Computed values

Within r2SCAN-L, lithium magnesium yttrium sulfide (Li2MgY3S6) [C2/m, monoclinic] (remark: doubtful: the cell isn't fully relaxed) is found to have a ΔE_f of -1.99 eV per atom. iron hafnium silicide (FeHf2Si2) [P4/mbm, tetragonal] was studied in r2SCAN (remark: doubtful: a missing or small moment may come from starting with too little spin, or none), where its ΔE_f equals -0.64 eV per atom. Mg2AgGaSeO3 [Cm, monoclinic] was studied in HSE06, where its ΔE_f equals -1.69 eV per atom. Within r2SCAN, Mg2Pt9Ru [P4/mmm] is found to have a ΔE_f of -0.40 eV per atom. HfSnPtS6 [P3m1] was studied in rev-vdW-DF2, where its ΔE_f equals -0.90 eV per atom. Within r2SCAN, ordered Sn2CdS1.5Te1.5 [P2/m, monoclinic] is found to have a ΔE_f of -0.33 eV per atom. ordered Sn0.2Ge0.8S0.2Se0.8 [R3m, rhombohedral] was studied in HSE06 (remark: doubtful: it includes the strain energy of another functional's geometry), where its ΔE_f equals -0.21 eV per atom. Au3AsSeS2 [Cm, monoclinic] was studied in optB88-vdW, where its ΔE_f equals -0.01 eV per atom. Within r2SCAN, CaRhIn intermetallic [Pnma, orthorhombic] is found to have a ΔE_f of -0.61 eV per atom. Within r2SCAN+D3(BJ), InSb4Te7 [P-3m1, trigonal] is found to have a ΔE_f of -0.17 eV per atom. Ti3Co3Si2Ge [P-6, hexagonal] was studied in PBEsol, where its ΔE_f equals -0.79 eV per atom. Within PBEsol, bismuth vanadium aluminum oxide (Bi2VAlO6) [P4/mmm, tetragonal] is found to have a ΔE_f of -1.93 eV per atom.